Calculated properties

DFT (r2SCAN) predicts that LaY4Mg in P4/mmm has a spectral width of the hyperbolic regime of 0.00 eV and a mean imaginary part of the interband dielectric function from 800 to 2500 nm of 29.

hybrid DFT (HSE06) predicts that Pd5Ni2 in I4/mmm has a calculated Eg of 0.00 eV.

DFT (r2SCAN) gives Mg4NiRh in P4/mmm an unscreened plasma energy of the conduction electrons of 5.07 eV, a lowest of the three principal unscreened plasma energies of 4.90 eV, a ħω of the lowest plasmon of 13.24 eV, a −ε′/ε″ (633 nm) of 0.39, a solar absorptance αs (opaque) of 38 % and a T_vis of a 10 nm film of 31 %.

DFT (r2SCAN) predicts that Cr2SmSi2 in I4/mmm has an interband contribution to ε2 at 0.5 eV of 9.6, an interband contribution to ε2 at 0.75 eV of 27, an interband contribution to ε2 at 1 eV of 22, an interband contribution to ε2 at 1.25 eV of 19, an interband contribution to ε2 at 1.5 eV of 13 and an interband contribution to ε2 at 2 eV of 27.

DFT (r2SCAN) predicts that UCe2Li3S6 in C2/m has a b-axis hole effective mass of 4.7 mₑ and a hole effective mass along the a axis of 5.0 mₑ.

DFT (r2SCAN) predicts that Sn2IrRhMg4 in P-6m2 has a mean Bader basin volume V_Bader of Mg of 6.7 Å^3, a mean Bader basin volume V_Bader of Rh of 34.8 Å^3, a mean Bader basin volume V_Bader of Ir of 38.3 Å^3 and a mean Bader basin volume V_Bader of Sn of 26.8 Å^3.

DFT (r2SCAN) predicts that Pt5Ba2Si4 in C2/m has a Drude plasma energy ħΩ_p of 3.22 eV, a root mean square (RMS) electron velocity on the Fermi surface of 4.30 ×10⁵ m/s, a bulk resistivity × electron mean free path of 21.6 ×10⁻¹⁶ Ω m², a ħω_p,min of 3.13 eV, a max. plasma freq. of 3.36 eV and a figure of merit ρλ along the optimal transport axis of 20.8 ×10⁻¹⁶ Ω m².

r2SCAN+U predicts that Fe2Si2O7 in P21/c has a calculated Eg of 3.10 eV.

DFT (r2SCAN) gives Mn5GeB2 in I4/mcm a shear modulus of 111 GPa, an elastic modulus (E) of 257 GPa, a Poisson ratio (ν) of 0.16, a ρ_calc of 7.15 g/cm3, a B of 122 GPa and an elastic anisotropy (universal index) of 0.59.

DFT (r2SCAN) gives Ti3MnSe6 in R-3 a calculated Eg of 0.00 eV.

r2SCAN+rVV10 shifted to the HSE06 gap gives orthorhombic CuGeO3 a real part of the refractive index for E ∥ a at 589 nm of 1.86, a RI at 589 nm (along b) of 2.04 and an index of refraction for c-polarized light (589 nm) of 1.91.

r2SCAN+rVV10 shifted to the HSE06 gap predicts that α-CsCl has a direct absorption edge (α = 10 μm⁻¹) of 7.38 eV, a direct absorption coefficient at 589 nm of 0.00 per μm and an ideal solar conversion efficiency of a 0.5 micron thick PV cell without phonon-assisted absorption of 0.0 %.

r2SCAN+rVV10 gives SnSeS in P63mc a nearest-neighbour Sn–S distance of 2.60 Å and a nearest-neighbour Sn–Se distance of 2.69 Å.

r2SCAN+rVV10 gives In2AuTe in R-3m a V/N of 25.7 Å3/atom.

DFT (r2SCAN) gives PtCs2F6 in Fm-3m a mean Bader basin volume V_Bader of Cs of 34.8 Å^3, a mean Bader basin volume V_Bader of Pt of 11.9 Å^3 and a mean Bader basin volume V_Bader of F of 15.8 Å^3.

DFT (r2SCAN) gives K2CePuO6 in Fm-3m a V/N of 15.8 Å3/atom.